Computed values

At the r²SCAN level, a neutral Vac(Ba) center in tetragonal perovskite barium titanate (Ba-rich growth conditions) shows an E_f of 9.22 eV.